According to transition-state theory on r2SCAN+rVV10 (no better than guessing on published processes), the initial uptake of TiCl4 with no inhibitor on bare TiN(100) vs. a-HfO2, σ(OH) = 6.7 nm⁻² (precursor gas at 10 Pa) (remark: this method missed its lab check on sticking probabilities; first steps on ideal surfaces, not a film's selectivity; one patch of a glass that a learned potential made; this approach missed its lab check on selectivity; uptake on HfO2 may be too high; uptake on TiN(100) may be too high) has a lg of the uptake rate on TiN(100) relative to that on HfO2, at 150 °C of 0.0, a lg of the uptake rate on TiN(100) relative to that on HfO2, at 250 °C of 0.0 and a lg of the uptake rate on TiN(100) relative to that on HfO2, at 350 °C of 0.0.